Calculated properties

When MgSnF6 (R-3) is calculated with r2SCAN, the density ρ is 3.98 g/cm3, the ΔE vs. competing phases is -94 meV atom⁻¹ and the cohesive energy Ec is 4.45 eV per atom.